Computed values

Task: estimate the HSE06 on r²SCAN geometries result for an In atom (with a share of the trapped electrons; neighbours O at 2.14, 2.18, 2.22 and 2.47 Å; nearest metal In at 2.93 Å; 1.75 Å from the defect) at an O vacancy (charge 0; the missing O was bonded to 2 In and 1 Zn; nearest metals In at 1.6 Å, In at 1.7 Å, Zn at 2.2 Å, Ga at 3.2 Å and Zn at 3.3 Å) in InGaZnO4 in a low-density amorphous state at 5.24 g/cm³ (remark: such values missed their lab check, which had only other elements; a learned potential made the glass).
Answer: indium-115 quadrupolar coupling C_Q -197 MHz and quadrupolar asymmetry 0.83